Simulation summary

hexagonal Co3LaNiZn (space group P-6m2, no. 187); optB88-vdW (remark: doubtful: it includes the strain energy of another functional's geometry); energy of mixing from LaNi4Zn and LaCo4Zn in the P-6m2 structure 13.62 meV/atom